Simulation summary

HfTa₂Si₆ (#21); PET-OMat-S (machine-learned potential); formation energy from the elements: -0.45 eV per atom
CsLuF4 (R-3m); GGA-PBE; formation energy from the elements: -3.56 eV per atom
MgHfO₃ (#99); GGA-PBEsol; formation energy from the elements: -2.87 eV per atom
Cu₂Pt (#155); r2SCAN+rVV10 (remark: doubtful: it includes the strain energy of another functional's geometry); formation energy from the elements: -0.11 eV per atom